the product complex of the gas-phase protolysis InCp + CH3SH → In(CH3S) + CpH, singlet by PW6B95-D3(BJ)//ωB97X-D3(BJ) (remark: not checked against measurements) -> ΔH_298 with respect to the isolated reactants 22.3 kJ mol⁻¹
Pca2₁ HfO₂ with 12.5% La on cation sites, compensated by vacancies on 3.12% of O sites, clamped to the polar phase's (111) plane at +2% biaxial strain, in its own lowest orientation, one quasi-random Hf28La4O62 cell by DFT-PBEsol (remark: not checked against measurements; the best-oriented polar phase is strongly distorted) -> shortest lattice parameter of the pseudocubic cell 5.169 Å, intermediate pseudocubic lattice parameter 5.171 Å, maximum pseudocubic lattice parameter 5.266 Å
interstitially incorporated O₂ molecule in amorphous gallium-zinc oxide (Ga:Zn molar ratio of 1:1), charge -1, as a superoxide ion, with O bonded to Ga at 2.08 Å, and O bonded to Zn at 2.03 Å by DFT-r2SCAN (remark: a learned potential made the glass) -> distance between the two bonded oxygen atoms 1.326 Å, highest defect-mode frequency in the harmonic, fixed-host approximation 1174 cm^-1, mean atoms-in-molecules (AIM) charge of that oxygen -0.41 e
α-quartz SiO2(0001) with 9.7 geminal silanols per nm², C atom (in a molecule with no bond to the surface; bonded to 3 H and C; one of 2 alike) of intact adsorbed iPrOH, coverage 0.70 per nm² by PBEsol ΔSCF on r²SCAN+rVV10 geometries (remark: its lab check passed, but had no case like this) -> C 1s binding energy (referenced to the vacuum level of the adsorbate-free surface, calibrated to one measured line) 290.29 eV
beta-Ga₂O₃ (No. 12), calcium-vacancy pair (Ca_Ga–V_O), charge 0, spin 1/2, on the O site with 3 Ga at a mean 1.91 Å and the Ga site with 6 O at a mean 2.00 Å, about C1 symmetry, nucleus: Ca with 5 O at 2.14 to 2.31 Å, part of the defect, 3.21 Å from the atom with the most spin by DD-PBE0 on HSE06 geometries (remark: this charge is never the stable one; the isotropic part lacks core polarization) -> ⁴³Ca Fermi contact coupling -27.6 MHz, anisotropic ⁴³Ca hyperfine constant b (A∥ = a + 2b) -3.11 MHz
Al₂SbAs (No. 115), bismuth incorporated on the aluminum sublattice, an ordered alloy by r²SCAN+rVV10 -> Bader charge on Bi for defect charge state q = +2 0.39 e, Bader charge on Bi for defect charge state q = +1 0.44 e, Bader charge on Bi for defect charge state q = 0 0.50 e
amorphous In-Ga-Zn oxide (In:Ga:Zn = 3:2:1), O atom (bonded to 3 In and 1 Zn; 2.42 Å from the defect) at an O vacancy (charge +2; the missing O was bonded to 1 In, 1 Ga and 2 Zn; nearest metals Ga at 2.3 Å, Zn at 2.3 Å, Zn at 2.5 Å, In at 2.6 Å and Zn at 3.1 Å) by DFT-r2SCAN (remark: not checked against measurements; a learned potential made the glass; without the cell's charged background, about 0.2 eV higher per unit of positive charge; with the core hole its sign may differ) -> initial-state O 1s binding energy relative to the average for oxygen in the defect-free film 0.04 eV, initial-state ΔBE(O 1s) vs. the same atom without the defect 0.17 eV
a free-standing (011) film of 8 cation layers cut from polar orthorhombic (Pca21) Hf0.5Zr0.5O2, polar axis c, Hf and Zr in alternate planes, with 1 H2O taken up on each face and 1 × (H⁺ taken off on the positive face and H⁺ added on the negative face) per 37 Å² cell by one-shot HSE06 on r²SCAN+rVV10 orbitals and geometries (remark: not checked against measurements; the bare film is only metastable) -> H₂O uptake energy per cell with respect to the clean slab (negative values favor uptake) -4.053 eV
interstitial O near the interface of SiO2 on the polar faces of 4H-SiC (model 3), 0.7 Å into the amorphous SiO2 from interface 1, the Si face, (0001), of 4H-SiC against SiO2, bonded to 1 C + 1 Si at charge +2, bonded to 2 Si at charge -2 by DFT-HSE06 (remark: one site in one model; a metastable level; this method missed its lab check) -> vertical (+2 → +1) level relative to the valence band maximum of 4H-SiC 1.74 eV, Franck-Condon relaxation energy in charge state +1 after the vertical transition from +2 1.12 eV, mass-weighted distortion ΔQ (+2/+1) 2.7 amu^½ Å
gas-phase oxygen transfer Mo(EtCp)2 + N2O → MoO(EtCp)2 + N2 by transition-state theory with Eckart tunneling on r²SCAN-D4//ωB97X-D3(BJ) (remark: the same calculation in ωB97M-V missed its lab check on rates; in ωB97M-V at 300 °C it's limited by collisions, so only an upper bound; needs a change of spin, so may be far slower; another path, which needs no crossing of spins, may set the rate; overstated, as the saddle lies below the reactants; a far lower saddle may exist) -> log10 of the HPL rate coefficient (cm³ molecule⁻¹ s⁻¹) on the singlet PES at 100 °C -9.4, log10 of the HPL rate coefficient (cm³ molecule⁻¹ s⁻¹) on the singlet PES at 200 °C -9.4, log10 of the HPL rate coefficient (cm³ molecule⁻¹ s⁻¹) on the singlet PES at 300 °C -9.4, log10 of the HPL rate coefficient (cm³ molecule⁻¹ s⁻¹) on the singlet PES at 400 °C -9.3
α-Al₂O₃(0001) bearing 15.3 bridging OH per nm² (hydroxylated), reaction O-H* + Al(acac)3 → O-Al(acac)2* + Hacac (first ligand exchange), 1.37 nm² cell by r²SCAN+rVV10 (remark: crowded by its periodic images; other bonds change too) -> change in the supercell dipole moment along the outward surface normal from the pre-reaction surface to the TS 0.29 e Å, Hirshfeld charge on the reacting H atom in the transition state 0.11 e, Hirshfeld charge on the reacting Al atom in the transition state 0.45 e
monoclinic HfO₂, tungsten-vacancy pair (W_Hf–V_O), charge +1, spin 1/2, on the O site with 4 Hf at a mean 2.20 Å, about C1 symmetry, nucleus: Hf with 7 O at 2.04 to 2.23 Å, 3.38 Å from the atom with the most spin by DD-PBE0 on HSE06 geometries -> integrated spin magnetization in the atom's Voronoi volume 0.008 electrons
gas-phase ion-pair formation e⁻ + Hf(SiCl3)(NMe2)3 → Hf(SiCl3)(NMe2)2⁺ (rearranged) + NMe2⁻ + e⁻ by PBE0-D3(BJ)//ωB97X-D3(BJ) (remark: not checked against measurements) -> thermodynamic threshold (T = 0 K) 8.99 eV
rhombohedral BaTiO₃, tantalum incorporated on the barium sublattice by DFT-r2SCAN -> distance between Ta and its nearest neighbor O in the +3 charge state 1.91 Å, Ta off-site displacement, q = +3 0.97 Å, distance between Ta and its nearest neighbor O in the +2 charge state 1.91 Å, Ta off-site displacement, q = +2 0.98 Å
Si (Fd-3m), Hf on Si's site at the 30° Shockley partial, Burgers vector 1/6⟨112⟩, line along ⟨110⟩, glide plane (111), core structure: glide set, with its core atoms paired along the line, one defect per 15.4 Å of line by DFT-r2SCAN -> nearest-neighbour distance of Hf in the bulk, charge state 0 2.58 Å, Lowdin charge of Hf, bulk defect in charge state 0 0.87 e, relaxation volume in the bulk, charge state 0 14.7 Å^3
gaseous SnCl3(dmae), name: trichloro(2-dimethylaminoethoxo)tin by G0W0@ωB97X-D3(BJ)//ωB97X-D3(BJ) (remark: not checked against measurements) -> binding energy of occupied level 20, counted from the highest, with levels of like energy grouped 18.1 eV, binding energy of occupied level 21, counted from the highest, with levels of like energy grouped 20.3 eV, binding energy of occupied level 22, counted from the highest, with levels of like energy grouped 22.1 eV, binding energy of occupied level 23, counted from the highest, with levels of like energy grouped 24.1 eV, binding energy of occupied level 24, counted from the highest, with levels of like energy grouped 24.3 eV, binding energy of occupied level 25, counted from the highest, with levels of like energy grouped 24.6 eV